First-principles data

Rb3TlNp2Se6 in C2/m by r²SCAN+rVV10 → theoretical band gap 0.55 eV
K2PdCl4F2 in I4/mmm by r²SCAN + spin-orbit coupling → valence spin splitting 0.00 meV, valence spin splitting coefficient α 0.00 eV Å, conduction spin splitting 0.00 meV, conduction spin splitting coefficient α 0.00 eV Å
CaLaZn2Si2 in P-3m1 by r2SCAN → field gradient Vzz (Si) -0.53 ×10²¹ V/m², field gradient's asymmetry (Si) 0.00
UNi2B2C in I4/mmm by r2SCAN → mean Bader charge (U) 1.81 e, mean Bader charge (Ni) -0.14 e, mean Bader charge (B) 0.42 e, mean Bader charge (C) -2.38 e